With DFT-r2SCAN, we obtain for NbReO6 (space group P21/m) a net moment of 0.00 μB per atom.